Calculated properties

r2SCAN run on La2Ru2Ga3 in P-1 (remark: +0.37 eV on another face) finished: adsorption energy of CH3 by r2SCAN = 0.13 eV